Computed values

Bi2MgCa2 (space group Cmc2_1) by r2SCAN+rVV10 -> first moment of the normalized calcium partial phonon density of states 145 cm-1, first moment of the normalized magnesium partial phonon density of states 215 cm-1, first moment of the normalized bismuth partial phonon density of states 71 cm-1
dialuminum trisulfide (space group R-3c) by DFT (r2SCAN) -> energy above the convex hull 38 meV atom⁻¹, cohesive energy E_c 4.42 eV per atom, mass per unit volume 2.89 g/cm³; vs experiment: density 2.36 g/cm³ (γ); Al2S3 (P61): cohesive energy 4.59 eV per atom (heats of formation)